Within HSE06 ΔSCF on r²SCAN geometries, the V_O–H_i complex in cubic Sc2O3 (charge +1, atom: Sc with 5 O at 2.04 to 2.14 Å and 1 H at 2.17 Å, 2.2 Å from the defect) (remark: such values missed their lab check, which had only other elements; the H fills the vacancy) is found to have a Sc 2p BE shift referenced to the same crystallographic site in the pristine host of 0.28 eV and a Sc 2p core-level binding energy shift relative to the average over Sc sites in the perfect crystal of 0.25 eV.